Calculated properties

We ran HISS on the (100) facet of Ga3Al2P3Sb2 [Imm2, orthorhombic] (6.1 Å thick) (remark: doubtful: it includes the strain energy of another functional's geometry) and found that its surface energy is 0.83 J/m^2. When the (111) facet of Rh3Ni [Pm-3m, cubic] (4.3 Å thick) is calculated with GGA-PBEsol, the surface energy is 2.26 J/m^2. We ran GGA-PBEsol on the (010) facet of Sr2CoReO6 [P2_1/c, monoclinic] (5.5 Å thick) (remark: not the ground state; doubtful) and found that its surface energy is 0.91 J/m^2. When the (110) facet of In2AlP3 [Cmc2_1, orthorhombic] (4.0 Å thick) is calculated with r2SCAN meta-GGA, the surface energy is 0.60 J/m^2. We ran HSEsol on the (001) facet of BeP2 [P2_1/c, monoclinic] (10.3 Å thick) (remark: doubtful: it includes the strain energy of another functional's geometry) and found that its surface energy is 1.31 J/m^2. We ran GGA-PBEsol on the (100) facet of ScGeO [P4/nmm, tetragonal] (3.7 Å thick) and found that its surface energy is 0.96 J/m^2. When the (11-20) surface of Ba2NiP [R3m] (6.1 Å film) is calculated with HSE06 hybrid DFT (remark: doubtful: it includes the strain energy of another functional's geometry), the surface energy is 0.43 J/m^2. We ran HSE06 hybrid DFT on the (110) facet of Mo8Ru [I4/mmm, tetragonal] (19.8 Å thick) (remark: doubtful: it includes the strain energy of another functional's geometry) and found that its surface energy is 3.31 J/m^2.